Calculated properties

DFT-r2SCAN predicts that a (110)-oriented surface of TiPd4 (I4/m) (4.4 Å slab) has a mean nearest-neighbour distance of 2.661 Å, an extent of the slab's atomic coordinates along the surface normal of 3.271 Å and a separation of the closest pair of atoms of 2.648 Å.
DFT-r2SCAN predicts that a (110)-oriented surface of Ru2CoNi2Al5 (P4/mmm) (8.3 Å slab) has a mean nearest-neighbour distance of 2.462 Å, an extent of the slab's atomic coordinates along the surface normal of 6.385 Å and a separation of the closest pair of atoms of 2.379 Å.